Calculated properties

formula & system & functional & remark & result \\
\hline
the reaction (CH3)2NNH2* → N(CH3)2* + NH2* on Ru(0001) precovered with 2.9 PF3 per nm² & 1.02 nm² cell & r2SCAN+rVV10//rev-vdW-DF2 & the same calculation in rev-vdW-DF2 missed its lab check on clean surfaces' barriers & activation barrier relative to the adsorbed reactant 0.57 eV; ΔΔE_TS (covered − clean, each vs. gas phase) -0.15 eV \\
the reaction CHCHC* → CHC* + CH* on Ir(211) precovered with 5.5 O per nm² & 1.09 nm² cell & RPBE//rev-vdW-DF2 & - & activation barrier relative to the adsorbed reactant 1.52 eV; reverse activation barrier from the separately adsorbed products 2.04 eV; ΔΔE_TS (covered − clean, each vs. gas phase) 0.73 eV \\
the reaction Co(CH2CHCH2)(CO)3* → Co(CH2CHCH2)(CO)2* + CO* on Si-terminated CoSi2(111) precovered with 5.4 CH3 per nm² & 1.49 nm² cell & rev-vdW-DF2 & this method missed its lab check on clean surfaces' barriers; the surface itself rearranges; only an estimate, as no saddle converged & activation barrier relative to the adsorbed reactant 1.06 eV \\
SiH$_{3}$CH$_{3}$(ads) → SiH$_{2}$CH$_{3}$(ads) + H(ads) on Si-terminated RhSi(011), MnP structure with axes b < a < c, at an F precoverage of 10.1 nm⁻² & cell cross-section 1.58 nm^2 & optB88-vdW//rev-vdW-DF2 & the same calculation in rev-vdW-DF2 missed its lab check on clean surfaces' barriers; the surface itself rearranges; the layer rearranges into a lower form than its reference; the layer has a lower arrangement that the search missed; counts from the reactant's rearranged layer; may include a further rebuilding of the surface; the barrier may be too low, as DFT didn't follow the whole path & activation barrier relative to the adsorbed reactant 0.18 eV \\
reaction Al(N(CH3)2)3I* → Al(N(CH3)2)3* + I* on Al/Cu-terminated θ-CuAl2(101) & - & r2SCAN+rVV10//rev-vdW-DF2 & the same calculation in rev-vdW-DF2 missed its lab check & activation barrier relative to the adsorbed reactant 0.63 eV \\
MoO$_{2}$F$_{2}$* dissociation to MoOF$_{2}$* + O* on CH$_{3}$/Mo(110) with 7.1 CH$_{3}$ species/nm² & cell cross-section 1.12 nm^2 & RPBE//rev-vdW-DF2 & - & activation barrier relative to the adsorbed reactant 0.77 eV; energy of the activated complex relative to the reactant in the gas phase -0.03 eV \\
adsorbed SiCl$_{2}$CH$_{3}$ splitting into adsorbed CH$_{3}$ and SiCl$_{2}$ on tetragonal MoSi$_{2}$(110) with Mo/Si termination & - & rev-vdW-DF2 & this method missed its lab check & activation barrier relative to the adsorbed reactant 1.38 eV \\
reaction Rh(C2H4)2(acac)* → Rh(CH3C(O)CHC(CH2)O)(C2H4)2* + H* on Rh(211) precovered with 11.2 B per nm² & 1.78 nm² cell, acac: acetylacetonate & RPBE//rev-vdW-DF2 & - & activation barrier relative to the adsorbed reactant 0.82 eV; energy of the activated complex relative to the reactant in the gas phase 0.92 eV \\
the reaction SiFI3* → SiI3* + F* on Si/Ti-terminated C54-TiSi2(131) (axes a < b < c) & - & r2SCAN+rVV10//rev-vdW-DF2 & the same calculation in rev-vdW-DF2 missed its lab check; an adsorbate has partly split; close to its periodic image, so may depend on the cell's size; the path may rise further; it probably has a faster way to split; only an estimate, as no saddle converged & activation barrier relative to the adsorbed reactant 0.71 eV \\
the reaction NiCl2* → NiCl* + Cl* on Ni/Si-terminated NiSi(111) precovered with 2.6 H per nm² & 1.16 nm² cell & r2SCAN+rVV10//rev-vdW-DF2 & the same calculation in rev-vdW-DF2 missed its lab check on clean surfaces' barriers; the layer rearranges into a higher form than its reference, and a lower one may exist; it may split as it lands & activation barrier relative to the adsorbed reactant 0.63 eV \\
reaction Ti(N(CH3)2)2Cl2* → Ti(CH3NCH2)(N(CH3)2)Cl2* + H* on Al-terminated Al3Ti(110) precovered with 17.1 H per nm² & cell cross-section 1.4 nm^2 & optB88-vdW//rev-vdW-DF2 & the same calculation in rev-vdW-DF2 missed its lab check on clean surfaces' barriers; the layer rearranges into a higher form than its reference, and a lower one may exist; the barrier may be far too high, as the path may not begin at the reactant's lowest pose; the search may have missed a lower arrangement of the layer; the barrier may be too low, as DFT didn't follow the whole path & activation barrier relative to the adsorbed reactant 1.32 eV \\
surface reaction cyclo[CH$_{2}$CH$_{2}$CH$_{2}$CH$_{2}$CH$_{2}$](ads) → cyclo[CH$_{2}$CH$_{2}$CH$_{2}$CH$_{2}$CH](ads) + H(ads) on RuAl(110) with mixed Al/Ru termination & - & rev-vdW-DF2 & this method missed its lab check & activation barrier relative to the adsorbed reactant 0.69 eV; energy of the activated complex relative to the reactant in the gas phase -0.04 eV \\
the reaction SiH4* → SiH3* + H* on Ni-terminated δ-Ni2Si(100) (axes b < a < c) precovered with 5.7 Cl per nm² & 1.05 nm² cell & rev-vdW-DF2 & this method missed its lab check on clean surfaces' barriers & activation barrier relative to the adsorbed reactant 0.37 eV; reverse activation barrier from the separately adsorbed products 0.53 eV; energy of the activated complex relative to the reactant in the gas phase -1.05 eV; ΔΔE_TS (covered − clean, each vs. gas phase) 0.54 eV \\
the reaction SiH3CH3* → CH3* + SiH3* on Si-terminated PtSi(011) (axes b < a < c) precovered with 6.3 Cl per nm² & 1.58 nm² cell & RPBE//rev-vdW-DF2 & the surface itself rearranges; only an estimate, as no saddle converged; the reactant is unbound in this method, so this means little & activation barrier relative to the adsorbed reactant 2.98 eV \\